O vacancy with added H near the amorphous HfO₂/amorphous SiO₂ interface, 2.7 angstroms inside the HfO₂ (amorphous) from interface 1 by TASK (remark: one site in one model; a metastable level in HSE06; the passivant doesn't stay bonded at the defect; a nearby site is lower; a lower state of another sort isn't counted; the same calculation in HSE06 missed its lab check) → transition level above valence band of amorphous HfO2 (+3/+2) 3.48 eV
vacant O site near the boundary between non-crystalline HfO₂ and non-crystalline Al₂O₃, 5.0 angstroms inside the Al₂O₃ (amorphous) from interface 1 by r2SCAN (remark: one site in one model; includes a wider rearrangement of the stack; a lower state of another sort isn't counted; an unsure charge correction; a lower structure may be missing; the same calculation in HSE06 missed its lab check) → transition level above valence band of amorphous HfO2 (+2/0) 2.75 eV
interstitial O near the interface of HfO2 on Ge(001), 0.5 Å into the Ge from interface 1, the upper (001) face of Ge against HfO2, bonded to 2 Ge at charge +2, bonded to 1 Ge + 1 Hf at charge -2 by HSE06 (remark: one site in one model; one charge is only metastable; includes a wider rearrangement of the stack; the defect moves or rebonds away from this site; not converged with the cell's size; its depth differs with its charge; this method missed its lab check) → transition level above valence band of amorphous HfO2 (0/-2) 2.86 eV, transition level below conduction band of amorphous HfO2 (0/-2) 2.69 eV
an O vacancy near the interface of HfO2 on In-terminated InP(001), 0.3 Å into the amorphous HfO2 from interface 1, the upper cation-terminated (001) face of InP against HfO2, at a site bonded to 1 Hf + 2 In by HSE06 (remark: one site in one model; one charge is only metastable; includes a wider rearrangement of the stack; not converged with the cell's size; a lower structure may be missing; this method missed its lab check) → transition level above valence band of amorphous HfO2 (+2/0) 3.20 eV, transition level below conduction band of amorphous HfO2 (+2/0) 2.35 eV
O interstitial near the amorphous HfO₂/amorphous In₃GaZn₂O₈ interface, defect bonded to 2 In and 2 Zn at q = +2 and to 3 In and 1 Zn at q = -2, located in amorphous In₃GaZn₂O₈ 4.3 Å from interface 2 by HSE06 (remark: one site in one model; a metastable level; the glass itself may hold the carrier; includes a wider rearrangement of the stack; not converged with the cell's size; this method missed its lab check) → transition level above valence band of amorphous HfO2 (-1/-2) 1.01 eV, transition level below conduction band of amorphous HfO2 (-1/-2) 4.54 eV
Ga-on-Hf substitutional defect near the amorphous HfO₂/amorphous InGaZn₄O₇ heterointerface, within a-HfO₂, 2.1 Å beyond interface 2, first shell of 8 O by HSE06 (remark: one site in one model; involves a charge at which the stack's own anions bond to each other; this method missed its lab check) → transition level above valence band of amorphous HfO2 (+1/-1) 1.83 eV, transition level below conduction band of amorphous HfO2 (+1/-1) 3.72 eV